DFT results

compound, space group, method, absorption of a small sphere in water (400 to 700 nm) [μm²/μm³], absorption of a small sphere in water (700 to 1350 nm) [μm²/μm³]
SrIn₂Ge₂, No. 164, DFT (r2SCAN), 7.7, 1.6
CeNi4Cd, F-43m, DFT (r2SCAN), 15, 3.3
LaPt₂SbAs, No. 129, DFT (r2SCAN), 16, 6.9
Hf5Rh6Au, Immm, DFT (r2SCAN), 13, 6.2
Zr2Au2In, P4/mbm, DFT (r2SCAN), 14, 4.5
PtInSi, No. 129, DFT (r2SCAN), 21, 5.4
BaCaZn₂, No. 123, DFT (r2SCAN), 35, 6.9
Sc₆RhPd₅, No. 65, DFT (r2SCAN), 30, 6.6
CsHg₃F₉, No. 191, DFT (r2SCAN), 7.5, 46
CaAuP, P63/mmc, DFT (r2SCAN), 12, 2.5
Hf3O, R-3c, DFT (r2SCAN), 14, 4.4
In₂Bi, No. 69, r2SCAN+rVV10, 4.9, 2.0
Pd₂CuSn, No. 225, DFT (r2SCAN), 35, 3.4
La₂Pt₄Ge₃P, No. 6, DFT (r2SCAN), 19, 7.4
La₂ScCu₃Ge₄, No. 115, DFT (r2SCAN), 14, 5.3
Sc₄Cu₂In₅, No. 10, DFT (r2SCAN), 17, 5.9